First-principles data

Formula  Space group  Case  Functional  Remark  Result  expt.
Y₄Sb₂S₃  P6̄m2  -  optB88-vdW  -  formation energy from the elements -1.73 eV atom⁻¹  -
ZrSnS₄  C2/m  2D slab, 2 layers thick  DFT-LDA  -  EA 6.55 eV  -
quartz (silicon(IV) oxide)  P3₂21  (0001) slab, t_film = 12.7 Å  DFT (PBEsol)  -  calculated band-gap energy 3.73 eV  bulk SiO2 (quartz, P3121): band gap = 9.0 eV (approximate)
Ge2Si5  R3m  neutral Si vacancy (site 4 of 10), 42-atom cell, Ge-rich  PET-OMat-S (machine-learned potential)  -  E_f 3.49 eV  -
B2 rhodium aluminide  -  substitutional iridium impurity at the rhodium site, 1 of 16 replaced  r2SCAN+SOC  -  density of electronic states g(E) within roughly 0.4 eV on either side of the Fermi level 0.279 states/eV per atom  -
orthorhombic distrontium silicide  -  (010) slab, t_film = 5.2 Å  DFT (PBEsol)  -  workfunction 2.22 eV  -
ordered Cd₀.₅Hg₀.₅S₀.₅Se₀.₅  P3m1  -  Stillinger-Weber (force field)  -  bulk modulus 57 GPa  -
ordered CdS₀.₂Se₀.₄Te₀.₄  R3m  -  DFT (PBEsol)  doubtful: it includes the strain energy of another functional's geometry  formation energy from the elements -0.46 eV atom⁻¹  -